First-principles data

| compound | case | functional | remark | result |
|---|---|---|---|---|
| gas-phase reaction SiH2(py) → SiH2 + pyridine | py: pyridine | ωB97M-V//PBE0-D3(BJ) | not checked against measurements | BDE_298 124.7 kJ/mol; Gibbs free energy change of the reaction at 298 K and 1 bar 81 kJ/mol; Gibbs free energy change of the reaction at 500 K and 1 bar 50 kJ/mol; Gibbs free energy change of the reaction at 700 K and 1 bar 21 kJ/mol |
| gaseous AsH2(NHMe) | name: (methylamino)arsine | ωB97M-V without VV10//ωB97X-D3(BJ) | - | total dipole moment 1.03 D |
| F-atom loss on electron ionization of gaseous SiHFCl2 (products: SiHCl2⁺ + F + 2 e⁻) | - | CCSD(T)//ωB97X-D3(BJ) | not checked against measurements | thermochemical onset at 0 K 14.47 eV |
| a-InGaZnO4 cooled at a rate of 270 × 10¹² K/s | Ga atom (bonded to 6 O; 3.53 Å from the defect) at an O vacancy holding one H (charge -1; as H on metal; the missing O was bonded to 2 In and 2 Zn; nearest metals Zn at 1.7 Å, Zn at 1.9 Å, In at 2.7 Å, In at 2.7 Å and Ga at 3.2 Å) | DFT-r2SCAN | not checked against measurements; a learned potential made the glass; metals trap two of the electrons, and in HSE06 such forms are almost never as stable as charge +1; includes a lasting rearrangement of the glass; without the cell's charged background, about 0.2 eV higher per unit of positive charge; with the core hole its sign may differ | Ga 1s BE shift (initial state only) vs. mean Ga BE of the defect-free film -0.37 eV; initial-state chemical shift of the Ga 1s XPS binding energy from the same atom's defect-free value 0.15 eV |